| Compound | Symmetry | System | Functional | Remark | Result |
|---|---|---|---|---|---|
| rutile GeO2 | P4_2/mnm, No. 136 | Na_i | r²SCAN | - | nearest-neighbour distance dNN of Na (neighbour: O), charge +1 1.93 Å |
| ferroelectric orthorhombic ZrO2 | - | Na_i | HSE | this charge state isn't settled | nearest-neighbour distance dNN of Na (neighbour: O), charge +1 2.01 Å; nearest-neighbour distance dNN of Na (neighbour: O), charge -1 2.02 Å |
| rutile TiO2 | P4_2/mnm, No. 136 | Na_Ti | DD-RSH-CAM | - | nearest-neighbour distance dNN of Na (neighbour: O), charge +1 2.10 Å; Na displacement from the ideal lattice site, charge state +1 0.12 Å; nearest-neighbour distance dNN of Na (neighbour: O), charge -3 2.16 Å; Na displacement from the ideal lattice site, charge state -3 0.01 Å |
| alpha-TeO2 | - | Na_Te | r²SCAN | this charge state isn't settled | nearest-neighbour distance dNN of Na (neighbour: O), charge +1 2.25 Å; Na displacement from the ideal lattice site, charge state +1 0.29 Å; nearest-neighbour distance dNN of Na (neighbour: O), charge -1 2.23 Å; Na displacement from the ideal lattice site, charge state -1 0.18 Å; nearest-neighbour distance dNN of Na (neighbour: O), charge -3 2.23 Å; Na displacement from the ideal lattice site, charge state -3 0.18 Å |
| wurtzite BeO | P6_3mc, No. 186 | Na_i | r²SCAN | this charge state isn't settled | nearest-neighbour distance dNN of Na (neighbour: O), charge -1 1.91 Å |
| quartz (SiO2) | P3_221, No. 154 | Na_i | DD-RSH-CAM | - | nearest-neighbour distance dNN of Na (neighbour: O), charge +1 2.16 Å; nearest-neighbour distance dNN of Na (neighbour: O), charge 0 2.13 Å |
| ordered Hf0.5Zr0.5O2 | P-1, No. 2 | Na_i, alloy with an ordered atomic arrangement | DD-RSH-CAM | this charge state isn't settled | nearest-neighbour distance dNN of Na (neighbour: O), charge -1 2.06 Å |
| normal spinel MgAl2O4 | - | Na_Mg | r²SCAN | - | nearest-neighbour distance dNN of Na (neighbour: O), charge 0 2.06 Å; Na displacement from the ideal lattice site, charge state 0 0.03 Å |
| rutile SnO2 | P42/mnm | Na on Sn's site | HSE | this charge state isn't settled | nearest-neighbour distance dNN of Na (neighbour: O), charge -2 2.17 Å; Na displacement from the ideal lattice site, charge state -2 0.07 Å; nearest-neighbour distance dNN of Na (neighbour: O), charge -3 2.18 Å; Na displacement from the ideal lattice site, charge state -3 0.00 Å |
| HfO2 | P42/nmc | interstitial Na | DD-RSH-CAM | - | nearest-neighbour distance dNN of Na (neighbour: O), charge +1 2.17 Å |
| Si2ON2 | Cmc2_1, No. 36 | Na_i | HSE | this charge state isn't settled | nearest-neighbour distance dNN of Na (neighbour: O), charge -1 2.13 Å; nearest-neighbour distance dNN of Na (neighbour: O), charge -2 2.33 Å |
| ZnInGaO4 | R3m, No. 160 | Na_i | DD-RSH-CAM | - | nearest-neighbour distance dNN of Na (neighbour: O), charge +1 2.16 Å |
| bixbyite In2O3 | Ia-3, No. 206 | Na_In, 24d site, 6-fold O coordination, mean distance 2.19 Å | DD-RSH-CAM | this charge state isn't settled | nearest-neighbour distance dNN of Na (neighbour: O), charge 0 2.23 Å; Na displacement from the ideal lattice site, charge state 0 0.19 Å; nearest-neighbour distance dNN of Na (neighbour: O), charge -2 2.27 Å; Na displacement from the ideal lattice site, charge state -2 0.02 Å |
| trigonal LiNbO3 | - | Na_Li | DD-RSH-CAM | this charge state isn't settled | nearest-neighbour distance dNN of Na (neighbour: O), charge +4 2.07 Å; Na displacement from the ideal lattice site, charge state +4 0.31 Å; nearest-neighbour distance dNN of Na (neighbour: O), charge 0 2.19 Å; Na displacement from the ideal lattice site, charge state 0 0.13 Å; nearest-neighbour distance dNN of Na (neighbour: O), charge -1 2.18 Å; Na displacement from the ideal lattice site, charge state -1 0.17 Å |
| ordered PbZr0.5Ti0.5O3 | R3m, No. 160 | Na_Ti | HSE | this charge state isn't settled | nearest-neighbour distance dNN of Na (neighbour: O), charge +2 2.14 Å; Na displacement from the ideal lattice site, charge state +2 0.21 Å; nearest-neighbour distance dNN of Na (neighbour: O), charge +1 2.16 Å; Na displacement from the ideal lattice site, charge state +1 0.14 Å; nearest-neighbour distance dNN of Na (neighbour: O), charge -3 2.15 Å; Na displacement from the ideal lattice site, charge state -3 0.07 Å |
| Y3Al5O12 garnet | - | Na_i | r²SCAN | - | nearest-neighbour distance dNN of Na (neighbour: O), charge +1 1.99 Å |
| LiNbO3-type LiTaO3 | - | Na_Ta | DD-RSH-CAM | this charge state isn't settled | nearest-neighbour distance dNN of Na (neighbour: O), charge -2 2.17 Å; Na displacement from the ideal lattice site, charge state -2 0.09 Å; nearest-neighbour distance dNN of Na (neighbour: O), charge -4 2.18 Å; Na displacement from the ideal lattice site, charge state -4 0.13 Å |
| corundum-type Ga2O3 | - | Na_Ga | HSE | - | nearest-neighbour distance dNN of Na (neighbour: O), charge 0 2.01 Å; Na displacement from the ideal lattice site, charge state 0 0.26 Å; nearest-neighbour distance dNN of Na (neighbour: O), charge -1 2.10 Å; Na displacement from the ideal lattice site, charge state -1 0.10 Å; nearest-neighbour distance dNN of Na (neighbour: O), charge -2 2.10 Å; Na displacement from the ideal lattice site, charge state -2 0.09 Å |
| tetragonal BaTiO3 | - | Na_Ba | r²SCAN | the perfect host is probably unstable at 0 K | nearest-neighbour distance dNN of Na (neighbour: O), charge +1 2.28 Å; Na displacement from the ideal lattice site, charge state +1 0.28 Å; nearest-neighbour distance dNN of Na (neighbour: O), charge -1 2.52 Å; Na displacement from the ideal lattice site, charge state -1 0.34 Å |
| cubic Y2O3 | - | Na_Y, Wyckoff 8a site, 6-fold coordinated by O, mean neighbour distance 2.28 Å | HSE | this charge state isn't settled | nearest-neighbour distance dNN of Na (neighbour: O), charge +4 2.15 Å; Na displacement from the ideal lattice site, charge state +4 0.70 Å; nearest-neighbour distance dNN of Na (neighbour: O), charge +2 2.27 Å; Na displacement from the ideal lattice site, charge state +2 0.34 Å; nearest-neighbour distance dNN of Na (neighbour: O), charge +1 2.23 Å; Na displacement from the ideal lattice site, charge state +1 0.56 Å |
| HfSiO4 | I41/amd | interstitial Na | DD-RSH-CAM | - | nearest-neighbour distance dNN of Na (neighbour: O), charge +1 1.98 Å |
| MgO | - | Na_Mg | DD-RSH-CAM | - | nearest-neighbour distance dNN of Na (neighbour: O), charge +1 2.04 Å; Na displacement from the ideal lattice site, charge state +1 0.33 Å; nearest-neighbour distance dNN of Na (neighbour: O), charge 0 2.14 Å; Na displacement from the ideal lattice site, charge state 0 0.08 Å; nearest-neighbour distance dNN of Na (neighbour: O), charge -1 2.22 Å; Na displacement from the ideal lattice site, charge state -1 0.00 Å |